First-principles data

When Pd6Ag5Sn (space group P2/m) is calculated with r2SCAN, the resistivity × MFP, worst axis is 19.0 ×10⁻¹⁶ Ω m².
We ran r2SCAN on Zr3Ti3Ge2Si (space group P-62m) and found that its 11 component of the elastic stiffness tensor in Voigt notation is 257 GPa, its 12 component of the elastic stiffness tensor in Voigt notation is 70.2 GPa, its 13 component of the elastic stiffness tensor in Voigt notation is 104 GPa, its 33 component of the elastic stiffness tensor in Voigt notation is 187 GPa and its 44 component of the elastic stiffness tensor in Voigt notation is 106 GPa.
We ran HSE06 on C19H16F4O (space group P-1) and found that its calculated energy band gap is 3.47 eV.
When Y2Rh2Sn3 (space group C2/m) is calculated with r2SCAN, the Y-4d N(EF) per eV per Y atom is 0.82, the Rh-4d N(EF) per eV per Rh atom is 0.45, the Sn-5s N(EF) per eV per Sn atom is 0.032 and the Sn-5p N(EF) per eV per Sn atom is 0.33.
When Ti6Ga2C (space group Fm-3m) is calculated with r2SCAN, the EFG tensor eigenvalue Vzz for Ti is -8.64 ×10²¹ V/m², the (Vxx − Vyy)/Vzz at the Ti site is 0.00, the magnitude of CQ(Ti) is 51.6 MHz, the highest ν_NQR(Ti) is 11.1 MHz, the EFG tensor eigenvalue Vzz for Ga is 0.00 ×10²¹ V/m² and the EFG tensor eigenvalue Vzz for C is 0.00 ×10²¹ V/m².
When TaRu5 (space group P-62m) is calculated with r2SCAN, the average volume per atom is 14.2 Å³/atom.
We ran r2SCAN on Ca3Mn2Cu2P4 (space group P-3m1) and found that its 11 component of the elastic stiffness tensor in Voigt notation is 162 GPa, its 12 component of the elastic stiffness tensor in Voigt notation is 44.0 GPa, its 13 component of the elastic stiffness tensor in Voigt notation is 35.4 GPa, its 33 component of the elastic stiffness tensor in Voigt notation is 120 GPa, its 44 component of the elastic stiffness tensor in Voigt notation is 48.9 GPa and its 14 component of the elastic stiffness tensor in Voigt notation is 2.7 GPa.
When Ba2Ca3Pt2 (space group C2/m) is calculated with r2SCAN, the lightness (L*) is 79, the CIE a* is -4, the CIELAB b* (+ yellow, − blue) is 24 and the colour coordinate C* (CIELAB) is 24.
When YTiSi2O7 (space group C2) is calculated with r2SCAN+U, the me* is 30.00 mₑ.
We ran r2SCAN on LaVSi3 (space group P6_3/mmc) and found that its volume dependence of the magnetic moment, ∂ln m/∂ln V is 3.69 and its bulk modulus B is 93.8 GPa.
When Rb2MnSnS4 (space group I-4) is calculated with r2SCAN+rVV10, the EFG tensor eigenvalue Vzz for S is 13.3 ×10²¹ V/m², the (Vxx − Vyy)/Vzz at the S site is 0.10, the magnitude of CQ(S) is 22.2 MHz and the highest ν_NQR(S) is 11.1 MHz.
We ran r2SCAN+rVV10 on TlSb(CO3)2 (space group C2/c) and found that its E_f is -1.33 eV/atom.
We ran HSE06 on TlIrCl6 (space group C2) and found that its calculated energy band gap is 2.17 eV.
We ran r2SCAN+rVV10 on Ca3Sb2Te2S4 (space group R-3m) and found that its ΔE_hull is 31 meV per atom, its E_coh is 4.10 eV/atom, its density is 4.30 g/cm3 and its formation energy with SOC is -1.407 eV/atom.
We ran r2SCAN on K2TcF6 (space group P-3m1) and found that its elastic shear modulus is 16.4 GPa, its elastic modulus is 42.3 GPa, its Poisson's ratio is 0.29, its density is 3.62 g/cm3, its bulk modulus B is 32.8 GPa and its universal elastic anisotropy (AU) is 0.26.
We ran r2SCAN on Sc2NiCu (space group P4/mmm) and found that its resistivity × MFP, worst axis is 8.12 ×10⁻¹⁶ Ω m².